Simulation summary

clean InAs(111)B-2×2, neutral Sb atom on As's site, 1.92 nm² cell by HSE06-D3(BJ)//r2SCAN+rVV10 (remark: r2SCAN+rVV10 missed its lab check) → energy change on moving the substituent from the fifth atomic layer to an adatom's place (negative if favourable) -0.33 eV, energy change on moving the solute from the fifth atomic layer to a top-layer site that carries an adatom (negative if favourable) -0.08 eV, segregation energy to a threefold site of the outermost atomic layer from the fifth (negative values favor segregation) -0.20 eV, energy change on moving the solute from the fifth to the third atomic layer (negative if favourable) -0.02 eV